DFT results

- Y6CO5 (space group C2/m, monoclinic): r²SCAN atomic volume 14.2 Å³ per atom